{"formula": "MoBi₂O₆", "sg": "Pca2₁", "xc": "r2SCAN", "electron density-of-states effective mass [m₀]": 3.2, "effective density of states in the conduction band at 300 K [cm⁻³]": 1.4e+20, "gap to the next-higher conduction band [eV]": 0.00, "hole effective mass mp* [m₀]": 3.6, "hole density-of-states effective mass [m₀]": 3.2, "effective valence band density of states (300 K) [cm⁻³]": 1.5e+20}